Simulation summary

monoclinic ZrO2 (P21/c), Pd on Zr's site, charge +1, spin 1/2, about C1 symmetry, nucleus: Zr with 7 O at 2.05 to 2.36 Å, 2.36 Å from the atom with the most spin by hybrid DFT (HSE06) (remark: a lower, rearranged state exists) → Voronoi spin population of the atom -0.010 electrons, site-projected net spin of s character (PAW sphere) -0.002 electrons, PAW-sphere p spin population of the atom -0.001 electrons, atomic d spin population ρd (PAW sphere) -0.007 electrons
c-Si, Te–Te defect pair (Te_Si–Te_Si), charge +1, spin 1/2, about C3v symmetry, nucleus: Si with 4 Si at 2.35 to 2.36 Å, 5.73 Å from the atom with the most spin, mean of 6 alike by DD-PBE0 on HSE06 geometries (remark: probably depends on the cell's size) → Voronoi spin population of the atom 0.006 electrons
4H-SiC (P6_3mc), F–Sc defect pair (F_C–Sc_Si), 4H polytype, charge +1, spin 1/2, on the hexagonal site of C and the quasi-cubic site of Si, about Cs symmetry, nucleus: F with 2 Si at 1.88 to 1.89 Å and 1 Sc at 2.12 Å, part of the defect, 2.66 Å from the atom with the most spin by PBEsol on HSE06 geometries → Voronoi spin population of the atom 0.102 electrons
o-HfO2 (Pca2_1), Y–H defect pair (Y_Hf–H_i), charge -1, spin 1/2, about C1 symmetry, nucleus: Y with 7 O at 2.19 to 2.36 Å and 1 H at 2.39 Å, part of the defect, 2.39 Å from the atom with the most spin by DD-PBE0 on HSE06 geometries (remark: this charge is never the stable one; the electron may be partly the host's own) → Voronoi spin population of the atom -0.004 electrons
HfZrO4 (Pc), Sc on Hf's site, polar orthorhombic phase, Hf and Zr in alternate (001) planes, charge 0, spin 1/2, about C1 symmetry, nucleus: Hf with 7 O at 2.03 to 2.25 Å, 2.25 Å from the atom with the most spin by r²SCAN on HSE06 geometries (remark: a lower, rearranged state exists) → Voronoi spin population of the atom -0.012 electrons
3C-GaP, Zn–Zn defect pair (Zn_Ga–Zn_Ga), charge -1, spin 1/2, about C2v symmetry, nucleus: P with 3 Ga at 2.34 to 2.36 Å and 1 Zn at 2.39 Å, 3.82 Å from the atom with the most spin, mean of 2 alike by PBEsol on HSE06 geometries (remark: probably depends on the cell's size) → Voronoi spin population of the atom 0.068 electrons